{"compound": "gaseous Al(OH)2⁺", "system": "singlet, cation of: dihydroxoaluminium", "method": "ωB97X-D3(BJ)", "remark": "a structure keeps a stray imaginary mode", "ZPE [eV]": 0.669, "maximum harmonic vibrational wavenumber [cm-1]": 4002}
{"compound": "wurtzite ZnO with Mg on 50% of the cation sites", "system": "(0001) film at -1% biaxial strain, one quasi-random Zn24Mg24O48 cell, single domain", "method": "DFT (r2SCAN)", "remark": "not checked against measurements", "stress-form piezoelectric constant (e33) [C m⁻²]": 1.31, "stress-form piezoelectric constant (e31) [C m⁻²]": -0.67, "stress-form piezoelectric constant (e15) [C m⁻²]": -0.50, "effective piezoelectric stress coefficient e31,f of a clamped film [C m⁻²]": -1.33}
{"compound": "OH-terminated amorphous SiO2 (4.1 OH nm⁻²)", "system": "Cl atom (in a molecule with no bond to the surface; bonded to Hf; accepting 2 H bonds from O) of intact adsorbed HfCp2Cl2, coverage 0.69 per nm²", "method": "HSE06 ΔSCF on r2SCAN+rVV10 geometries", "remark": "not checked against measurements; one small patch, and a learned potential made the glass; the surface is metastable, as it has a lower form", "core-level Cl 2p3/2 binding-energy shift (relative to Cl bonded to Hf in gaseous HfCp2Cl2) [eV]": 0.30}
{"compound": "gaseous Te(SiH3)2", "system": "name: bis(silyl)tellurium", "method": "r2SCAN-D4//ωB97X-D3(BJ)", "remark": "not checked against measurements", "vertical IE [eV]": 8.44, "adiabatic ionisation energy [eV]": 8.17, "adiabatic EA [eV]": 0.45, "vertical detachment energy of the anion [eV]": 1.82}